Ge<sub>3</sub>BiGaTe<sub>6</sub> (R3m) | rev-vdW-DF2 (remark: doubtful: the average over energy may be far from the value at the Fermi level itself, and can even change the other way) | near-Fermi-level density of states (DOS, window half-width ≈ 0.4 eV): 0.367 states/eV per atom
ordered MoS<sub>1.25</sub>Se<sub>0.75</sub> (Cm), (100) biaxial strain, ε = -1.2% | PBE+D3(BJ) | hole effective mass (harmonic mean over directions): 0.856 mₑ | E(ε) − E(0): 4.557 meV/atom | mean in-plane stress σ<sub>∥</sub> (positive = tensile): -3.231 GPa